Computed values

formula & space group & theory & plasma frequency [eV] & rms Fermi velocity [×10⁵ m/s] & resistivity times mean free path [×10⁻¹⁶ Ω m²] & lowest plasma frequency [eV] & highest plasma frequency [eV] & resistivity times mean free path along best axis [×10⁻¹⁶ Ω m²] \\
\hline
Ti3Pt2Zn2 & Cmmm & r2SCAN meta-GGA & 3.38 & 3.71 & 17.4 & 2.13 & 4.13 & 11.8 \\